Computed values

GaAl2P2As (Cm), +3% biaxial strain in the (001) plane / HSE06@PBE / computed minimum vertical band gap 1.795 eV
Ba₂ZrTiO₆ (P4mm) / AM05 / computed minimum vertical band gap 2.409 eV